First-principles data

Calculations on tetragonal ZrOTe (P4/nmm) with HSE06+D3 yield a computed band gap of 1.17 eV. Calculations on Sr2CaTi3O9 (P4/mmm) with r2SCAN+rVV10 yield a volume of 11.7 Å³ per atom. Calculations on a (131)-oriented surface of monoclinic SnY3Te2 (C2/c) with r2SCAN+rVV10 yield a work function of 3.35 eV. Calculations on Pb2Bi2NiTi3O12 (P1) with r2SCAN+U yield a volume of 13.2 Å³ per atom. Calculations on hexagonal Bi2GaLa (P6/mmm) with r2SCAN+rVV10 (remark: with most of the surface rearranged) yield an elongation of the equilibrium shape of 1, a flatness of the equilibrium shape of 1.14, a share of the equilibrium shape on its main form of face of 38 %, a mean surface energy of the equilibrium shape of 0.847 J/m², a formation energy of a 5 nm particle of -0.502 eV per atom and a sphericity of the equilibrium shape of 0.96. With r2SCANh, we obtain for monoclinic In7La24SbO48 (Cm) a computed band gap of 3.18 eV. With HSE, we obtain for tetragonal CaCs2Cl4 (I4/mmm) a computed band gap of 6.52 eV. With optB86b-vdW, we obtain for BiOS (Cmce) a formation energy of -0.89 eV per atom. Calculations on cubic cesium hafnium iodide (Fm-3m) with r2SCAN+rVV10 yield a shear modulus of 8 GPa and a Young's modulus of 20 GPa. Calculations on hexagonal BaLiSb (P6_3/mmc) (temperature: 300) with r²SCAN yield a lattice thermal conductivity along c at 300 K by the Boltzmann equation in r2SCAN of 3.16 W/(m K). Calculations on a (102)-oriented surface of tetragonal Ga3InAs4 (I-42m) with r²SCAN (remark: on (102), with the saddle 0.07 eV below the gas) yield a barrier to splitting gaseous H2O in r2SCAN of 0.00 eV. With r²SCAN, we obtain for tetragonal Al4Mn (I4/m) a root-mean-square Fermi velocity of 4.31 10⁵ m/s, a plasma frequency along a of 3.66 eV, a plasma frequency along b of 3.66 eV and a plasma frequency along c of 4.39 eV. With r²SCAN, we obtain for a (105)-oriented surface of tetragonal Rh2TbSi2 (I4/mmm) a work function of 3.92 eV. With HSE, we obtain for tetragonal CdHg4Se5 (I-4m2) a computed least direct gap of 0.12 eV. Calculations on hexagonal Zn2Ni3Ca (P6/mmm) with r²SCAN yield a bulk modulus of 114 GPa. With r2SCAN+rVV10, we obtain for baddeleyite-type NbON (P21/c) a formation energy of -2.05 eV per atom.